When a (0 1 0)-oriented SrZn₂F₆ surface [C2/m] (4.0 Å thick film) is calculated with DFT-PBEsol, the calculated lowest direct bandgap is 4.747 eV.
We ran DFT-HSE06 on a (1 1 0)-oriented BeHgS₂ surface [I4̄2d] (3.8 Å thick film) and found that its calculated lowest direct bandgap is 3.561 eV.